DFT results

compound & symmetry & theory & remark & DOS near E$_F$ (about ±0.4 eV) [states/eV per atom] \\
\hline
PtZn4Ag4 & Cm & LDA & doubtful: the cells may differ in a second way, such as a distortion that only some of them made, so their differences needn't come from the stated change & 0.283 \\